Simulation summary

We ran PET-OMAD-S (machine-learned potential) on Mg4Cu4SnSb3 (space group P-43m, no. 215) and found that its isotropic shear modulus μ (Hill approximation) is 39.59 GPa, its Hill-averaged Young's modulus is 99.66 GPa, its Γ-point frequency of the computational cell's topmost phonon branch is 240.5 cm-1, its mixing enthalpy with respect to F-43m MgCuSn and F-43m MgCuSb is -1.567 meV/atom, its Hill-averaged Poisson ratio is 0.259 and its v_L (polycrystal) is 4.516 km s⁻¹.